Formula; System; Functional; Remark; Result
4H-SiC; C–Ti complex (C_i–Ti_Si), 4H polytype, charge -1, spin 1/2, on the quasi-cubic site of Si, about Cs symmetry, nucleus: Si with 4 C at 1.80 to 1.90 Å, 2.62 Å from the atom with the most spin, mean of 2 alike; r²SCAN on HSE06 geometries; -; net spin on the atom (in its Voronoi cell) 0.047 electrons
a shorted capacitor of tetragonal (P42/nmc) ZrO2 (100) between Ru(0001) electrodes; 8 cation planes thick, clamped to the polar phase's lattice, pseudocubic indices, fourfold axis in the plane along the polar phase's long axis, hcp Ru strained to fit the film, abrupt single-domain model; LDA on r²SCAN+rVV10 geometries; "not checked against measurements; the electrode is strained by up to 5.5%; the film's middle turned polar"; energy relative to the same capacitor with a polar film 31 meV per formula unit
a-InZnO (In:Zn = 1:1); "O atom (bonded to 3 In and 1 Zn; 3.89 Å from the defect) at interstitial H (charge -1; as H on metal; nearest metals In at 1.8 Å, In at 1.9 Å, Zn at 2.9 Å, Zn at 3.0 Å and Zn at 3.2 Å)"; HSE06 on r²SCAN geometries; "such values missed their lab check; a learned potential made the glass; usually not the lowest form at this charge"; quadrupole coupling C_Q of ¹⁷O 2.70 MHz
F-doped amorphous In-Zn-O (one F_O, In:Zn = 1:2); at an O site originally bonded to Zn at 1.95 Å, In at 2.15 Å, In at 2.23 Å, Zn at 2.46 Å, In at 2.48 Å; r2SCAN; "a learned potential made the glass; not checked against measurements; one site in one model"; reaction energy of filling the O vacancy (negative if favourable) (from ½F2, charge +2 when empty and +1 when filled, Fermi level at the conduction band minimum) -3.77 eV